| Crystal | Symmetry | System | Theory | Remark | Result |
|---|---|---|---|---|---|
| Na substituting for B in free-standing single-layer h-BN | - | - | r2SCAN+rVV10 | a lower bound, as the guest's own compounds aren't counted; not checked against measurements | energy of formation when neutral, boron-rich, taking sodium from its bcc crystal 7.02 eV; energy of formation when neutral, nitrogen-rich, taking sodium from its bcc crystal 4.33 eV |
| S replacing Al at the coincidence interface between Al3Sc(111) and Ti(0001) | - | one solute atom per 0.87 nm², matched at 1:4 surface cells, rotated by 0°, Ti strained by -1.6% and -1.6% | r²SCAN | not checked against measurements; an idealized interface, with no sites tried inside the Ti | solute segregation energy to the energetically preferred site from a substitutional site in bulk Al3Sc (negative if bound) -1.40 eV |
| (0001) face of bare ruthenium | - | ordered monolayer of the thiol C6H6S (R-SH → RS* + ½ H2, R = phenyl) | optB88-vdW on rev-vdW-DF2 geometries | not checked against measurements; a small difference, which magnifies errors | incremental reaction energy per added molecule (3.17 → 3.97 nm⁻², negative if exothermic) -2.0 eV; incremental reaction energy per added molecule (3.97 → 4.54 nm⁻², negative if exothermic) -2.3 eV |
| niobium disilicide | P6_222 | randomly distributed Si vacancies, 3.2 per 100 lattice sites, or 5% of the Si sites | r2SCAN on PBEsol geometries | - | g(EF), electronic density of states per atom at the Fermi level 0.33 states/(eV atom) |
| two-atom system of uncharged Tc and Pb in free space | - | lowest electronic state found, classical scattering by the repulsive part of the potential, Pb striking Tc at rest, by laboratory energy | scalar-relativistic r2SCAN | not checked against measurements | nuclear stopping cross-section εn at an incident energy of 312 eV 778 eV Å²; nuclear stopping cross-section εn at an incident energy of 935 eV 1500 eV Å²; nuclear stopping cross-section εn at an incident energy of 3116 eV 2860 eV Å²; nuclear stopping cross-section εn at an incident energy of 9349 eV 4810 eV Å² |
| diamond cubic Si | Fd-3m | interstitial Ti, in its lowest form at each charge | HSE | - | change in defect formation energy at -1.5% volumetric strain under hydrostatic deformation, charge state +1, Fermi level at the VBM 83 meV; change in defect formation energy at +1.5% volumetric strain under hydrostatic deformation, charge state +1, Fermi level at the VBM -79 meV; E_f(ε) − E_f(0) for charge state q = +1 with EF at the VBM, biaxial strain ε = -2% in the (001) plane, most favorable orientation 239 meV; E_f(ε) − E_f(0) for charge state q = +1 with EF at the VBM, biaxial strain ε = +2% in the (001) plane, most favorable orientation 40 meV; change in defect formation energy at -1% strain under uniaxial stress along [110] for charge state +1, most favorable orientation, Fermi level at the VBM 105 meV; change in defect formation energy at +1% strain under uniaxial stress along [110] for charge state +1, most favorable orientation, Fermi level at the VBM 7 meV |
| ruthenium monoaluminide | Pm-3m | suspended 1.33 nm diameter [111]-oriented nanowire, 54 atoms per repeat, as Al27Ru27 | r²SCAN | this method missed its lab check on elements' work functions; magnetic here, unlike the bulk, perhaps spuriously | work function Φ 4.65 eV |
| Ge–O bond cleavage in GeCl(OH)2-OGeH3 (a cluster model of GeO2) by H2O2 in aqueous solution with the reagent's O–O bond left intact | - | 3 further explicit waters, etchant at 1 mol/L, associative path | PBE0-D3(BJ)/SMD//B3LYP-D4 | this method missed its lab check | free energy of the product complex with respect to the isolated reactants at 25 °C 35.9 kJ/mol |
| 4H-SiC | P63mc | interstitial B, 4H polytype, charge +1, no free-carrier scattering, 1e20 defects/cm³ | PBEsol (partly with r2SCAN force constants) + T-matrix and Boltzmann transport | the same calculation in r2SCAN missed its lab check on dopants that give free carriers; the defect's scattering is probably a little low; from a small supercell, whose images affect the defect strongly | in-plane (⊥ c) lattice thermal conductivity at 300 K 278 W/(m K); κph(300 K) along c 247 W/(m K) |
| low quartz (silicon(IV) oxide) | - | complex formed by an O interstitial and an O interstitial (O(i)–O(i)), charge +1, spin 1/2, about C2 symmetry, nucleus: Si with 4 O at 1.59 to 1.64 Å, 2.82 Å from the atom with the most spin, mean of 2 alike | HSE | - | Voronoi atomic spin population ρ 0.002 electrons; PAW-sphere p spin population of the atom 0.001 electrons; d-orbital spin population in the atom's PAW sphere 0.001 electrons |
| amorphous HfOF2 | - | reaction HfBr2* + F* + HBr(g) → HfBr3* + HF(g) at a top Hf atom (originally bonded to 6 F), 1.39 nm² cell | RPBE//r2SCAN+rVV10 | not checked against measurements; a state may be metastable; one site of one small amorphous model | ΔE_uptake of the ligand 0.79 eV |
| scandium(III) bromide | R-3 | - | optB88-vdW//rev-vdW-DF2 | not checked against measurements; has imaginary modes | E_form (from solid Sc and Br₂ gas) -2.08 eV/atom |